{"compound": "mono-F-terminated Si(100)-(2×1) (one F bonded to each dimer atom)", "system": "etch step (*Si)2(*SiF)SiF + F(g) → (*Si)(*SiF)SiF2 + *Si• (F• breaking the Si-Si back bond; biaxially strained by -2%), 1.14 nm² cell", "method": "r2SCAN+rVV10", "remark": "its electronic state is in doubt", "zero-point contribution to the reaction energy, referenced to the separated reactants and taken to the product [eV]": 0.04}
{"compound": "otherwise H-covered Ge(110)", "system": "reaction Br* + H* → HBr(g) (recombinative desorption) at two top atoms that face each other across a trough (Ge-Br and Sn-H), 1.36 nm² cell", "method": "r2SCAN+rVV10", "change in zero-point energy on reaction to the separated products [eV]": -0.05}